{"formula": "TeSe2", "sg": "C2", "case": "sheet, 5 layers", "xc": "HSE06+D3", "conduction band minimum below the vacuum level [eV]": 3.72}
{"formula": "In6TeS2Se3", "case": "ultrathin sheet", "xc": "HSE06 hybrid DFT", "remark": "doubtful", "conduction band minimum below the vacuum level [eV]": 4.04}
{"formula": "SnSc2MgO6", "sg": "P-3m1, No. 164", "case": "(10-10)-oriented surface, 8.7 Å film", "xc": "mBEEF", "conduction band minimum below the vacuum level [eV]": 3.84}
{"formula": "Al3GaBAs5", "sg": "R3m, No. 160", "case": "(11-20)-oriented surface, 3.9 Å film", "xc": "DFT (PBEsol)", "conduction band minimum below the vacuum level [eV]": 3.92}
{"formula": "SnSe2", "sg": "R-3m, No. 166", "case": "ultrathin sheet, 2 layers", "xc": "PBEsol+D3(BJ)", "conduction band minimum below the vacuum level [eV]": 5.23, "experiment": "SnSe2 (P-3m1): electron affinity 5.18 eV (n-type)"}
{"formula": "AlInCu2S4", "sg": "I-42m, No. 121", "case": "(100)-oriented surface, 10.8 Å film", "xc": "DFT (PBEsol)", "conduction band minimum below the vacuum level [eV]": 4.05}
{"formula": "NiInF6", "sg": "R-3, No. 148", "case": "(10-10)-oriented surface, 5.8 Å film", "xc": "HSE06 hybrid DFT", "remark": "doubtful: this k-mesh is coarse for a metal", "conduction band minimum below the vacuum level [eV]": 7.97}
{"formula": "NbSe2Cl2", "sg": "P-1, No. 2", "case": "ultrathin sheet, 2 layers", "xc": "BEEF-vdW", "conduction band minimum below the vacuum level [eV]": 4.32}